Calculated properties

Compound, System, Method, q_Bader(Ag) [e], Hirshfeld-partitioned spin magnetization on Ag [μB], Total magnetic moment [μB], d_min(Ag–N) [Å]
one Ag atom on free-standing graphene with a single C vacancy whose 3 rim atoms are replaced by N, where it lands, r2SCAN+rVV10, 0.65, 0.00, 0, 2.28